{"formula": "Si(110), with one H on each top Si atom", "case": "etch step (*Si)(*SiH)SiBr2 → the surface without it + SiBr2(g) (SiBr2 leaving; once the site has reacted with 1 HBr), 1.25 nm² cell", "xc": "r²SCAN+rVV10", "change in the cell's outward dipole (after the step, with any gaseous product gone, from the surface before the step) [e Å]": 0.20}
{"formula": "(-111) surface of monoclinic HfO2, hydroxylated with 2.3 terminal and 2.3 bridging OH per nm²", "case": "reaction O-ZrCl3* + H2O → O-ZrCl2(OH)* + HCl (co-reactant's ligand exchange; following O-H* + ZrCl4 → O-ZrCl3* + HCl; the grafted Zr is bonded to two O and one OH of the surface), lateral cell size 1.31 nm²", "xc": "r²SCAN+rVV10", "change in the cell's outward dipole (after the step, with any gaseous product gone, from the surface before the step) [e Å]": 0.50}
{"formula": "SiO2 (amorphous, OH surface density 4.1/nm²)", "case": "etch step (*O)SiCl3 + HCl(g) → *OH + SiCl4(g) (HCl breaking the last Si-O back bond; once the site has reacted with 2 HCl), attack on the 1.61 Å bond of the Si with pre-reaction bonds to O (1.61 Å) and Cl (2.01, 2.03, 2.04 Å), in a cell of 1.45 nm²", "xc": "r²SCAN+rVV10", "remark": "one patch of a glass that a learned potential made; one site of one small amorphous model; the surface is metastable, as it has a lower form", "change in the cell's outward dipole (after the step, with any gaseous product gone, from the surface before the step) [e Å]": 0.06}
{"formula": "Si0.5Ge0.5(100)-(2×1), with one H on each dimer atom", "case": "etch step (*Ge)(*GeH)(*Si)Si(OH) + H2O(g) + H2O(g) → (*Ge)(*Si)Si(OH)2 + *GeH2 + H2O(g) (H2O breaking the Si-Ge dimer bond, with a second H2O as the proton's relay), at the Si that starts bonded to O at 1.66, Si at 2.36, Ge at 2.40 and Ge at 2.46 Å, whose 2.46 Å bond breaks, 1.22 nm² cell", "xc": "r²SCAN+rVV10", "remark": "one random arrangement of the alloy", "change in the cell's outward dipole (after the step, with any gaseous product gone, from the surface before the step) [e Å]": -0.04}
{"formula": "hydroxylated MgO(111) with 13.1 μ-OH per nm²", "case": "etch step *Mg + *OH + HF(g) → *Mg-F + H2O(g) (HF turning OH into H2O), 0.91 nm² slab model", "xc": "r²SCAN+rVV10", "remark": "the saddle may be that of another motion", "change in the cell's outward dipole (at the transition state, from the surface before the step) [e Å]": -0.96}
{"formula": "(2×1) Ge(100) with one hydrogen atom chemisorbed on each atom of the surface dimers", "case": "etch step (*Ge)2(*GeH)Ge(OH) + H2O(g) + NH3(g) → (*Ge)2Ge(OH)2 + *GeH2 + NH3(g) (H2O breaking the Ge-Ge dimer bond, with NH3 as the proton's relay), 1.28 nm² slab model", "xc": "r²SCAN+rVV10", "remark": "other bonds change too", "change in the cell's outward dipole (after the step, with any gaseous product gone, from the surface before the step) [e Å]": 0.09}
{"formula": "H-covered AlN(000-1)", "case": "reaction AlCH3(g) → AlCH3* (adsorption of a growth species), θ(H) = 3/4 of atop sites, 1.00 nm² surface cell", "xc": "r²SCAN+rVV10", "remark": "includes a rearrangement of the surface", "change in the cell's outward dipole (with the molecule adsorbed, from the slab before adsorption) [e Å]": -0.79}
{"formula": "hydroxylated Al2O3(0001) of the α phase, with 15.3 bridging OH groups per nm²", "case": "reaction O-TiCl3* + H2O → O-TiCl2(OH)* + HCl (co-reactant's ligand exchange; following O-H* + TiCl4 → O-TiCl3* + HCl; the grafted Ti is bonded to one O and two OH of the surface), lateral cell size 1.37 nm²", "xc": "r²SCAN+rVV10", "change in the cell's outward dipole (after the step, with any gaseous product gone, from the surface before the step) [e Å]": 0.29}
{"formula": "bare (110) surface of GaAs", "case": "etch step *AsH + HBr(g) → Br (on 1 Ga) + *AsH-H (HBr splitting its H-Br bond; once the site has reacted with 1 HBr), 1.35 nm² slab model", "xc": "r²SCAN+rVV10", "change in the cell's outward dipole (after the step, with any gaseous product gone, from the surface before the step) [e Å]": -0.13}
{"formula": "hydroxylated ZnO(0001) (wurtzite) with 5.6 μ-OH per nm²", "case": "reaction O-H* + O-ZnCl* → (O)2Zn* + HCl (later ligand exchange; following O-H* + ZnCl2 → O-ZnCl* + HCl; the grafted Zn is bonded to one O and one OH of the surface), lateral cell size 1.08 nm²", "xc": "r²SCAN+rVV10", "remark": "the polar slab has an unscreened field; the saddle may be that of another motion", "change in the cell's outward dipole (at the transition state, from the surface before the step) [e Å]": 0.01}
{"formula": "β-Si3N4(0001) with NH2 at 6.0 × 10¹⁴ cm⁻² and NH at 6.0 × 10¹⁴ cm⁻²", "case": "reaction B-N-H* + BCl3 → B-N-BCl2* + HCl (next cycle's ligand exchange; following N-H* + BCl3 → N-BCl2* + HCl and then N-BCl2* + NH3 → N-BCl(NH2)* + HCl and then N-BCl(NH2)* + NH3 → N-B(NH2)2* + HCl; the grafted B is bonded to one NH of the surface), lateral cell size 1.50 nm²", "xc": "r²SCAN+rVV10", "change in the cell's outward dipole (after the step, with any gaseous product gone, from the surface before the step) [e Å]": -0.51}
{"formula": "OH-covered a-InGaZnO4 with 6.9 OH sites per nm²", "case": "reaction O-H* + Sn(iPr)(NMe2)3 → O-Sn(iPr)(NMe2)2* + HNMe2 (first ligand exchange), lateral cell size 1.16 nm²", "xc": "r²SCAN+rVV10", "remark": "one patch of a glass that a learned potential made", "change in the cell's outward dipole (after the step, with any gaseous product gone, from the surface before the step) [e Å]": 0.55}